First-principles data

intermetallic Ru2HfAl (No. 123) was studied in DFT (r2SCAN), where its intraband plasma frequency equals 5.32 eV, its √⟨v_F²⟩ equals 5.81 ×10⁵ m/s, its ρ_0λ product equals 10.8 ×10⁻¹⁶ Ω m², its min. plasma freq. equals 4.80 eV, its largest principal plasma frequency equals 6.23 eV and its figure of merit ρλ along the optimal transport axis equals 8.53 ×10⁻¹⁶ Ω m².
Ba2MgAg3Bi4 (P-4m2) was studied in r2SCAN+rVV10, where its intraband plasma frequency equals 3.87 eV, its √⟨v_F²⟩ equals 12.3 ×10⁵ m/s, its ρ_0λ product equals 42.8 ×10⁻¹⁶ Ω m², its min. plasma freq. equals 0.44 eV, its largest principal plasma frequency equals 4.72 eV and its figure of merit ρλ along the optimal transport axis equals 28.8 ×10⁻¹⁶ Ω m².
intermetallic Pd6AuBi2 (No. 12) was studied in DFT (r2SCAN), where its intraband plasma frequency equals 4.46 eV, its √⟨v_F²⟩ equals 6.03 ×10⁵ m/s, its ρ_0λ product equals 15.8 ×10⁻¹⁶ Ω m², its min. plasma freq. equals 3.71 eV, its largest principal plasma frequency equals 5.20 eV and its figure of merit ρλ along the optimal transport axis equals 12.2 ×10⁻¹⁶ Ω m².
lithium iridium palladium nitride (Li2IrPdN) (No. 123) was studied in DFT (r2SCAN), where its intraband plasma frequency equals 6.34 eV, its √⟨v_F²⟩ equals 8.46 ×10⁵ m/s, its ρ_0λ product equals 10.6 ×10⁻¹⁶ Ω m², its min. plasma freq. equals 5.16 eV, its largest principal plasma frequency equals 8.21 eV and its figure of merit ρλ along the optimal transport axis equals 6.64 ×10⁻¹⁶ Ω m².
Within DFT (r2SCAN), intermetallic Mg3PtZn (No. 59) is found to have an intraband plasma frequency of 6.60 eV, a √⟨v_F²⟩ of 9.00 ×10⁵ m/s, a ρ_0λ product of 10.7 ×10⁻¹⁶ Ω m², a min. plasma freq. of 6.18 eV, a largest principal plasma frequency of 6.96 eV and a figure of merit ρλ along the optimal transport axis of 9.62 ×10⁻¹⁶ Ω m².
Within DFT (r2SCAN), intermetallic RhPd15Cu4 (No. 123) is found to have an intraband plasma frequency of 5.17 eV, a √⟨v_F²⟩ of 3.73 ×10⁵ m/s, a ρ_0λ product of 8.82 ×10⁻¹⁶ Ω m², a min. plasma freq. of 4.71 eV, a largest principal plasma frequency of 5.39 eV and a figure of merit ρλ along the optimal transport axis of 8.03 ×10⁻¹⁶ Ω m².
intermetallic V2CrFe (No. 225) was studied in DFT (r2SCAN), where its intraband plasma frequency equals 4.39 eV, its √⟨v_F²⟩ equals 4.34 ×10⁵ m/s, its ρ_0λ product equals 11.6 ×10⁻¹⁶ Ω m² and its current spin polarization equals -1 %.
Sr2Bi (I4/mmm) was studied in r2SCAN+rVV10, where its intraband plasma frequency equals 0.96 eV, its √⟨v_F²⟩ equals 2.20 ×10⁵ m/s, its ρ_0λ product equals 128 ×10⁻¹⁶ Ω m², its min. plasma freq. equals 0.42 eV, its largest principal plasma frequency equals 1.14 eV and its figure of merit ρλ along the optimal transport axis equals 94.1 ×10⁻¹⁶ Ω m².
Within DFT (r2SCAN), intermetallic Ti2NbIn (No. 123) is found to have an intraband plasma frequency of 3.78 eV, a √⟨v_F²⟩ of 3.40 ×10⁵ m/s, a ρ_0λ product of 12.5 ×10⁻¹⁶ Ω m², a min. plasma freq. of 2.98 eV, a largest principal plasma frequency of 4.13 eV and a figure of merit ρλ along the optimal transport axis of 10.6 ×10⁻¹⁶ Ω m².
intermetallic PdPtCuAl (No. 47) was studied in DFT (r2SCAN), where its intraband plasma frequency equals 4.71 eV, its √⟨v_F²⟩ equals 8.52 ×10⁵ m/s, its ρ_0λ product equals 19.5 ×10⁻¹⁶ Ω m², its min. plasma freq. equals 4.00 eV, its largest principal plasma frequency equals 5.78 eV and its figure of merit ρλ along the optimal transport axis equals 13.5 ×10⁻¹⁶ Ω m².
intermetallic Ti12PdZn3 (No. 123) was studied in DFT (r2SCAN), where its intraband plasma frequency equals 1.66 eV, its √⟨v_F²⟩ equals 1.43 ×10⁵ m/s, its ρ_0λ product equals 28.7 ×10⁻¹⁶ Ω m², its min. plasma freq. equals 1.35 eV, its largest principal plasma frequency equals 1.80 eV and its figure of merit ρλ along the optimal transport axis equals 24.8 ×10⁻¹⁶ Ω m².
Within DFT (r2SCAN), intermetallic CaMg2Au2In2 (No. 166) is found to have an intraband plasma frequency of 5.54 eV, a √⟨v_F²⟩ of 8.74 ×10⁵ m/s, a ρ_0λ product of 14.6 ×10⁻¹⁶ Ω m², a min. plasma freq. of 5.10 eV, a largest principal plasma frequency of 5.74 eV and a figure of merit ρλ along the optimal transport axis of 13.9 ×10⁻¹⁶ Ω m².
Within DFT (r2SCAN), intermetallic Y2CoIrGa4 (No. 38) is found to have an intraband plasma frequency of 2.53 eV, a √⟨v_F²⟩ of 2.51 ×10⁵ m/s, a ρ_0λ product of 21.4 ×10⁻¹⁶ Ω m², a min. plasma freq. of 2.25 eV, a largest principal plasma frequency of 2.79 eV and a figure of merit ρλ along the optimal transport axis of 19.3 ×10⁻¹⁶ Ω m².
potassium thallium cerium sulfide (K2TlCeS4) (No. 10) was studied in r2SCAN+rVV10, where its intraband plasma frequency equals 1.39 eV, its √⟨v_F²⟩ equals 1.41 ×10⁵ m/s, its ρ_0λ product equals 71.0 ×10⁻¹⁶ Ω m², its min. plasma freq. equals 0.59 eV, its largest principal plasma frequency equals 1.79 eV and its figure of merit ρλ along the optimal transport axis equals 48.6 ×10⁻¹⁶ Ω m².
Within DFT (r2SCAN), Ca3Pt9GeB2 (No. 164) is found to have an intraband plasma frequency of 3.56 eV, a √⟨v_F²⟩ of 5.69 ×10⁵ m/s, a ρ_0λ product of 23.8 ×10⁻¹⁶ Ω m², a min. plasma freq. of 3.45 eV, a largest principal plasma frequency of 3.77 eV and a figure of merit ρλ along the optimal transport axis of 22.9 ×10⁻¹⁶ Ω m².
Within DFT (r2SCAN), praseodymium gold silicide (PrAu2Si2) (No. 139) is found to have an intraband plasma frequency of 5.15 eV, a √⟨v_F²⟩ of 9.06 ×10⁵ m/s, a ρ_0λ product of 17.1 ×10⁻¹⁶ Ω m², a min. plasma freq. of 5.09 eV, a largest principal plasma frequency of 5.19 eV and a figure of merit ρλ along the optimal transport axis of 16.2 ×10⁻¹⁶ Ω m².
Within DFT (r2SCAN), copper zinc silicide (Cu8Zn2Si) (No. 12) is found to have an intraband plasma frequency of 7.26 eV, a √⟨v_F²⟩ of 9.48 ×10⁵ m/s, a ρ_0λ product of 9.19 ×10⁻¹⁶ Ω m², a min. plasma freq. of 6.83 eV, a largest principal plasma frequency of 7.47 eV and a figure of merit ρλ along the optimal transport axis of 8.65 ×10⁻¹⁶ Ω m².
intermetallic Sc2Rh (No. 70) was studied in DFT (r2SCAN), where its intraband plasma frequency equals 2.64 eV, its √⟨v_F²⟩ equals 2.74 ×10⁵ m/s, its ρ_0λ product equals 20.5 ×10⁻¹⁶ Ω m², its min. plasma freq. equals 2.22 eV, its largest principal plasma frequency equals 3.02 eV and its figure of merit ρλ along the optimal transport axis equals 16.4 ×10⁻¹⁶ Ω m².
intermetallic Ba4IrAg (No. 15) was studied in DFT (r2SCAN), where its intraband plasma frequency equals 1.24 eV, its √⟨v_F²⟩ equals 2.66 ×10⁵ m/s, its ρ_0λ product equals 91.2 ×10⁻¹⁶ Ω m², its min. plasma freq. equals 1.19 eV, its largest principal plasma frequency equals 1.32 eV and its figure of merit ρλ along the optimal transport axis equals 77.8 ×10⁻¹⁶ Ω m².
intermetallic ScNiAl2 (No. 63) was studied in DFT (r2SCAN), where its intraband plasma frequency equals 4.03 eV, its √⟨v_F²⟩ equals 4.92 ×10⁵ m/s, its ρ_0λ product equals 16.1 ×10⁻¹⁶ Ω m², its min. plasma freq. equals 3.10 eV, its largest principal plasma frequency equals 4.83 eV and its figure of merit ρλ along the optimal transport axis equals 11.8 ×10⁻¹⁶ Ω m².
strontium silver zinc germanide (SrAgZnGe2) (No. 119) was studied in DFT (r2SCAN), where its intraband plasma frequency equals 4.64 eV, its √⟨v_F²⟩ equals 8.91 ×10⁵ m/s, its ρ_0λ product equals 20.8 ×10⁻¹⁶ Ω m², its min. plasma freq. equals 4.32 eV, its largest principal plasma frequency equals 4.79 eV and its figure of merit ρλ along the optimal transport axis equals 20.0 ×10⁻¹⁶ Ω m².
barium calcium lanthanum telluride (Ba3CaLa2Te6) (No. 12) was studied in r2SCAN+rVV10, where its intraband plasma frequency equals 2.99 eV, its √⟨v_F²⟩ equals 5.78 ×10⁵ m/s, its ρ_0λ product equals 32.5 ×10⁻¹⁶ Ω m², its min. plasma freq. equals 2.84 eV, its largest principal plasma frequency equals 3.06 eV and its figure of merit ρλ along the optimal transport axis equals 30.9 ×10⁻¹⁶ Ω m².
intermetallic Zr5Co2Ir (No. 140) was studied in DFT (r2SCAN), where its intraband plasma frequency equals 2.43 eV, its √⟨v_F²⟩ equals 2.24 ×10⁵ m/s, its ρ_0λ product equals 20.2 ×10⁻¹⁶ Ω m², its min. plasma freq. equals 2.34 eV, its largest principal plasma frequency equals 2.62 eV and its figure of merit ρλ along the optimal transport axis equals 17.9 ×10⁻¹⁶ Ω m².
Within DFT (r2SCAN), tetragonal Cu3SnS4 is found to have an intraband plasma frequency of 2.93 eV, a √⟨v_F²⟩ of 3.61 ×10⁵ m/s, a ρ_0λ product of 21.8 ×10⁻¹⁶ Ω m², a min. plasma freq. of 2.90 eV, a largest principal plasma frequency of 2.94 eV and a figure of merit ρλ along the optimal transport axis of 21.5 ×10⁻¹⁶ Ω m².
Within DFT (r2SCAN), intermetallic TaPdPt6 (No. 123) is found to have an intraband plasma frequency of 4.96 eV, a √⟨v_F²⟩ of 3.95 ×10⁵ m/s, a ρ_0λ product of 9.04 ×10⁻¹⁶ Ω m², a min. plasma freq. of 4.81 eV, a largest principal plasma frequency of 5.03 eV and a figure of merit ρλ along the optimal transport axis of 8.74 ×10⁻¹⁶ Ω m².
iron antimonide (FeSb) (No. 51) was studied in r2SCAN+rVV10, where its intraband plasma frequency equals 4.18 eV, its √⟨v_F²⟩ equals 5.33 ×10⁵ m/s, its ρ_0λ product equals 16.8 ×10⁻¹⁶ Ω m², its min. plasma freq. equals 3.43 eV, its largest principal plasma frequency equals 4.62 eV and its figure of merit ρλ along the optimal transport axis equals 13.6 ×10⁻¹⁶ Ω m².
Within DFT (r2SCAN), intermetallic Cu8Zn2Ga (No. 71) is found to have an intraband plasma frequency of 7.67 eV, a √⟨v_F²⟩ of 9.58 ×10⁵ m/s, a ρ_0λ product of 8.32 ×10⁻¹⁶ Ω m², a min. plasma freq. of 7.40 eV, a largest principal plasma frequency of 7.89 eV and a figure of merit ρλ along the optimal transport axis of 7.99 ×10⁻¹⁶ Ω m².
Mo2BC (Cmcm) was studied in DFT (r2SCAN), where its intraband plasma frequency equals 4.84 eV, its √⟨v_F²⟩ equals 5.08 ×10⁵ m/s, its ρ_0λ product equals 11.3 ×10⁻¹⁶ Ω m², its min. plasma freq. equals 3.14 eV, its largest principal plasma frequency equals 5.56 eV and its figure of merit ρλ along the optimal transport axis equals 8.76 ×10⁻¹⁶ Ω m².
Within DFT (r2SCAN), intermetallic Hf2Pt4Zn3 (No. 12) is found to have an intraband plasma frequency of 4.08 eV, a √⟨v_F²⟩ of 6.04 ×10⁵ m/s, a ρ_0λ product of 19.0 ×10⁻¹⁶ Ω m², a min. plasma freq. of 2.81 eV, a largest principal plasma frequency of 5.09 eV and a figure of merit ρλ along the optimal transport axis of 12.5 ×10⁻¹⁶ Ω m².
Within DFT (r2SCAN), intermetallic Zr6AuZn5 (No. 71) is found to have an intraband plasma frequency of 2.32 eV, a √⟨v_F²⟩ of 2.39 ×10⁵ m/s, a ρ_0λ product of 24.2 ×10⁻¹⁶ Ω m², a min. plasma freq. of 2.12 eV, a largest principal plasma frequency of 2.54 eV and a figure of merit ρλ along the optimal transport axis of 20.3 ×10⁻¹⁶ Ω m².
Within DFT (r2SCAN), MgHfAu2 (Fm-3m) is found to have an intraband plasma frequency of 6.17 eV, a √⟨v_F²⟩ of 7.46 ×10⁵ m/s and a ρ_0λ product of 10.5 ×10⁻¹⁶ Ω m².
Sr6PtAg2N (P21/c) was studied in DFT (r2SCAN), where its intraband plasma frequency equals 1.86 eV, its √⟨v_F²⟩ equals 2.50 ×10⁵ m/s, its ρ_0λ product equals 39.2 ×10⁻¹⁶ Ω m², its min. plasma freq. equals 1.79 eV, its largest principal plasma frequency equals 1.97 eV and its figure of merit ρλ along the optimal transport axis equals 35.4 ×10⁻¹⁶ Ω m².